Calculated properties

pseudomorphic Ti on Pd(100) by rev-vdW-DF2 (remark: the same calculation in r2SCAN+rVV10 missed its lab check on wetting) → formation energy per atom of monolayer 1 relative to the unstrained bulk metal (negative = wetting) -0.44 eV, energy change per atom on transferring metal from its unstrained bulk to monolayer 2 -0.34 eV, energy change per atom on transferring metal from its unstrained bulk to monolayer 3 0.09 eV, surface energy change Δγ at 1 ML, with the film metal referenced to its bulk -0.93 J m-2, average energy per atom to desorb the whole first monolayer as free atoms 5.83 eV, energy cost per atom of placing the first monolayer in the second layer, with the substrate's top layer above it -1.43 eV
β-Ga$_{2}$O$_{3}$ [C2/m, #12], Cd incorporated on the Ga sublattice (Cd$_\text{Ga}$), charge -1, on the Ga site with 6 O at 1.94 to 2.07 Å, atom: O with 2 Ga at 1.80 Å and 1 Cd at 2.14 Å, 2.1 Å from the defect by HSE06 ΔSCF on r2SCAN geometries (remark: such values missed their lab check) → O 1s core-level shift relative to the same site in the perfect crystal -0.96 eV, O 1s core-level binding energy shift relative to the average over O sites in the perfect crystal -0.83 eV
Ga and La co-doped wurtzite AlN (4.17% and 4.17% of cation sites, respectively), σ = 0, single SQS configuration, Al$_{44}$Ga$_{2}$La$_{2}$N$_{48}$ by r2SCAN → ε$_{⊥}$(0) relative to c at fixed strain 8.70, c-axis static dielectric constant, strain-clamped 10.25
Ru(0001) surface with a monolayer of hydrogen adsorbed at fcc hollow sites, C atom (in C3H2CoNO4; bonded to O and Co; one of 3 alike) of reacted Co(CO)3(NO) (turned into C3HCoNO4 (with H from the slab, on H and Ru)), coverage 0.99 × 10¹⁴ cm⁻² by r2SCAN ΔSCF on r2SCAN+rVV10 geometries (remark: its lab check passed, but had no case like this; other products may be lower) → C 1s binding energy (referenced to the Fermi level, calibrated to one measured line) 286.47 eV
a-HfO$_{2}$ (6.7 OH/nm²), tetrakis(dimethylamido)hafnium adsorbed on a full inhibitor layer of butylamine (bound by BuNH2 + OH* → C4H10N* + H2O; 4.2 per nm²), less one molecule per cell,, in-plane cell area 1.19 nm² by HSE06-D3(BJ)//r2SCAN+rVV10 (remark: not checked against measurements; one patch of a glass that a learned potential made; the adsorbed precursor has a lower state, perhaps behind a barrier) → E$_{ads}$ of the molecule (negative = bound) -0.91 eV
nitrogen-doped germanium (Fd-3m) with a substitutional dopant concentration of 3.4×10²⁰ cm⁻³ (0.781 at.%), ordered neutral dopants, r2SCAN lattice parameters of the pristine host, site symmetry -43m by r2SCAN (remark: not checked against measurements) → mean nearest-neighbour distance of nitrogen 2.145 Å, N off-center displacement 0.00 Å, average first-shell distance around the replaced atom in the undoped lattice 2.458 Å
Si(CH$_{3}$)$_{2}$ adsorbed on θ-CuAl$_{2}$(001) with Al termination by rev-vdW-DF2 → minimum adsorbate–surface Si–Al distance 2.48 Å, C–H bond length in the adsorbate 1.10 Å, C–Si bond length in the adsorbate 1.90 Å
free-standing monolayer WS2 (2H) under 4% biaxial tension by r2SCAN+rVV10 (remark: such values missed their lab check) → absolute valence band edge energy on the vacuum scale -5.69 eV
adsorbed Al(CH$_{2}$CHCH$_{2}$)(C$_{2}$H$_{5}$) on Al/Co-terminated CoAl(110) by rev-vdW-DF2 → minimum adsorbate–surface Al–Co distance 2.27 Å, shortest Al_ads–Al_surf distance 2.80 Å, minimum adsorbate–surface C–Co distance 2.06 Å, longest Al-C bond length in the adsorbate 2.46 Å, maximum C-C bond length within the adsorbate 1.54 Å
bare Si(100), with buckled dimers (p(2×2)), surface Si atom (bonded to 3 Si, and to O of the adsorbate; 0.3 Å below the adsorbate-free surface's top heavy atom) beside reacted CF3COOH (split into C2F3O2 (on Si) and H (on Si)), coverage 0.85 per nm² by r2SCAN+rVV10 (remark: other products may be lower) → smallest bond length d(Si–Si) 2.33 Å, max. Si-Si bond distance 2.50 Å, Si–O bond length to the adsorbate 1.72 Å
aqueous [Zn(CH2N5)(H2O)5]⁺, octahedral, singlet, ligand bound by 1 ring N; ligand, in any protonation state: 5-aminotetrazolate by B3LYP-D4/C-PCM with no outer waters → r(O–H) for the most positive H 0.971 Å, zero-point energy 462.7 kJ/mol, co-ordination number of the zinc centre 6
hydroxylated α-cristobalite SiO$_{2}$(101) (single silanols, 4.9 OH/nm²), adsorbed product of the step O-SiMe3* + AlMe3 → O-AlMe2* + SiMe4 (earlier: SiMe3(NMe2) binds at O-H and loses NMe2 as HNMe2), coverage 0.61 × 10¹⁴ cm⁻² by r2SCAN on r2SCAN+rVV10 geometries (remark: the product may have lower forms) → vacuum-level shift upon adsorption (vs. the adsorbate-free surface) -0.03 eV
Cu2O(100) with 5.6 bridging OH per nm² (a model of copper's native oxide), carrying the product of O-H* + RuO4 → O-RuO3(OH)*, reaction RuO3(OH)* + H2 → RuHO2(OH)2*, in-plane cell area 1.43 nm² by optB88-vdW//r2SCAN+rVV10 (remark: not checked against measurements; its electronic state is in doubt; the precursor's own reaction is doubtful) → reaction energy from the separated reactants to the adsorbed products -0.15 eV
bare copper(111), reaction Hhfac → hfac* + H* (by O-H scission; Hhfac = hexafluoroacetylacetone (enol)), 0.88 nm² supercell, gas pressure 10 Pa by transition-state theory on r2SCAN+rVV10 (remark: this method missed its lab check on sticking probabilities) → Arrhenius parameter E$_{a}$ for the rate constant from the adsorbed state at 250 °C 0.70 eV, log10(ν / s⁻¹) of the reaction out of the adsorbed state at 250 °C 14.1, lg(k/s⁻¹) for the reaction starting from the adsorbed state, 250 °C 7.3, log10(k$_{rev}$/s⁻¹) at 250 °C 3.2, decadic logarithm of the reaction probability per incident molecule at 250 °C -3.4
reaction Al(C2H5)3* → Al(C2H5)2* + C2H5* on Al/Ni-terminated NiAl(110) precovered with 1.8 (Cp) per nm², slab cell with a surface area of 1.64 nm² by rev-vdW-DF2 (remark: this method missed its lab check on clean surfaces' barriers; only an estimate, as no saddle converged) → activation energy (E$_{a}$) relative to the adsorbed reactant state 0.25 eV, transition-state energy referenced to the vapour-phase reactant -0.95 eV
interstitial F atom at the Σ9 (221)[1$\bar{1}$0] symmetric tilt boundary of CsCl-structured RuAl, best interstitial site found, one segregated atom per 0.80 nm² of boundary plane by r2SCAN (remark: not checked against measurements) → E$_{segr}$ vs interstitial solute in bulk RuAl (<0 = bound) -2.68 eV
zirconium molybdenum silicide (ZrMoSi) [Pnma, #62], r2SCAN-relaxed structure, b < a < c by r2SCAN + SOC + Boltzmann transport with a constant mean free path (remark: the same calculation in r2SCAN missed its lab check; a component's sign depends on the scattering that is assumed) → ordinary R$_{H}$ (B ∥ a, B → 0, 295 K) 1.75 ×10⁻¹⁰ m³/C, initial slope dρ_H/dB of the ordinary Hall resistivity for B ∥ b at 295 K (negative if electron-like) -4.56 ×10⁻¹⁰ m³/C, 295 K low-field ordinary Hall coefficient (B along c, electrons negative, holes positive) 0.314 ×10⁻¹⁰ m³/C, orientationally averaged weak-field ordinary Hall coefficient at 295 K -0.831 ×10⁻¹⁰ m³/C
As in place of one Ti atom in the top plane of the Ti(0001) surface by RPBE on rescaled rev-vdW-DF2 geometries (remark: the same calculation in rev-vdW-DF2 missed its lab check on pure metals; magnetic, but relaxed without spin) → As-on-Ti defect formation energy E$_{f}$ (chemical potentials: gas-phase AsH$_{3}$ − 3/2 H$_{2}$ for As, elemental solid for Ti) -3.11 eV, seg. energy (ref. like site at depth 4.5 Å, negative favors this site) -1.15 eV
electron-induced loss of a singly charged chlorine cation from gas-phase TaCl$_{4}$(OCH$_{2}$CF$_{3}$) leaving neutral TaCl$_{3}$(OCH$_{2}$CF$_{3}$) and 2 free electrons by r2SCAN-D4//ωB97X-D3(BJ) (remark: not checked against measurements) → thermodynamic threshold energy at 0 K 17.03 eV
dissociation of adsorbed SiHF$_{2}$ into adsorbed SiHF and F on Mo(110) by RPBE//rev-vdW-DF2 (remark: not checked against measurements) → ΔE of reaction with adsorbates at infinite separation -0.04 eV
bare β-Si3N4(0001), etch step *NH + HBr(g) → Br (on 1 Si) + *NH-H (HBr splitting its H-Br bond; once the site has reacted with 1 HBr), 1.50 nm² cell by rev-vdW-DF2//r2SCAN+rVV10 (remark: not checked against measurements; the surface is metastable, as it has a lower form) → E$_{act}$ (adsorbed reactants → TS) 0.10 eV, barrier height relative to the separated reactants -0.72 eV, ΔE‡_rev 1.14 eV
C [Fd$\bar{3}$m, #227], tensile loading in the [100] direction, uniaxial stress state by r2SCAN → tensile stress (true) at 1% extension 10.8 GPa, tensile stress (true) at 2.5% extension 26.7 GPa, tensile stress (true) at 5% extension 52.1 GPa, tensile stress (true) at 7.5% extension 76.0 GPa, tensile stress (true) at 10% extension 98.2 GPa, tensile stress (true) at 12.5% extension 118.7 GPa
[Hf(C$_{3}$H$_{2}$O$_{4}$)(OH)$_{3}$(H$_{2}$O)]− in water, octahedral, singlet, ligand bound by 2 carboxyl O; ligand, in any protonation state: malonate by B3LYP-D4/C-PCM with 12 explicit outer waters → d$_{av}$(Hf–O_carboxyl) 2.155 Å, Hf–O(H) bond length (avg.) 2.038 Å, average Hf–OH₂ bond length 2.300 Å, no. of H-bonds donated to outer H₂O 4, number of hydrogen bonds accepted from outer-sphere water molecules 7
Si-doped β-Ga$_{2}$O$_{3}$ (C2/m, 2.5% of Ga sites substituted, 9.5×10²⁰ cm⁻³), neutral dopants periodically arranged on sites with 4-fold oxygen coordination, undoped lattice constants from r2SCAN, SOC omitted by r2SCAN (remark: not checked against measurements) → Fermi level relative to the conduction band minimum of the undoped host at the same electron concentration with a jellium background 1.046 eV